Crystal & Space group & Case & Theory & Result \\
\hline
Ni2CuAuS8 & C2/m & - & r²SCAN+rVV10 & volume 17.4 Å³/atom \\
L10 VIr & P4/mmm & - & PBEsol & elastic Debye temperature 421.5 K \\
Ti4MoGeSi2 & Imm2 & - & HSE06 & density of states within about 0.2 eV of the Fermi level 0.454 states/eV per atom \\
RbMgCrCl6 & P312 & on the lattice of RbMgCrBr6 & SCAN & net magnetic moment 0.33 μB/atom \\